Task: estimate the PBEsol result for hcp Ru (space group P63/mmc) (+1% biaxial strain in the (0001) plane).
Answer: strain normal to the (0001) plane -0.571 %

Q: What does PBE+D3(BJ) give for Ga8Se7S (space group P3m1) (-2.4% biaxial strain in the (0001) plane)?
A: The strain normal to the (0001) plane is 1.465 %.

Task: estimate the PBEsol result for wurtzite InSb (-1.5% biaxial strain in the (0001) plane).
Answer: strain normal to the (0001) plane 0.825 %

Task: estimate the PBEsol result for 1T-PdTe₂ (-1% biaxial strain in the (0001) plane).
Answer: strain normal to the (0001) plane 1.189 %

Q: What does PBEsol give for HfN (space group P6₃/mmc) (-1% biaxial strain in the (0001) plane)?
A: The strain normal to the (0001) plane is 0.515 %.

Task: estimate the PBE+D3(BJ) result for PtTe (space group R3̄m) (+1% biaxial strain in the (0001) plane).
Answer: strain normal to the (0001) plane -1.245 %

Q: What does LDA give for Y₂Sc₃AlN₆ (space group P3m1) (+1.5% biaxial strain in the (0001) plane)?
A: The strain normal to the (0001) plane is -0.752 %.

Task: estimate the PBEsol result for ScInN₂ (space group R3̄m) (+1% biaxial strain in the (0001) plane).
Answer: strain normal to the (0001) plane -0.531 %